DFT results

According to B3LYP-D4/C-PCM with no outer waters, the [Pb(HPO₄)(H₂O)₄] species in an aqueous medium (roughly square pyramidal, singlet, ligand bound by 1 phosphoryl O, protonated at phosphoryl O; ligand, in any protonation state: phosphate) has a bond length from Pb to the ligand's phosphoryl O of 2.325 Å, a shortest bond length from Pb to water of 2.600 Å and a longest bond length from Pb to water of 2.744 Å.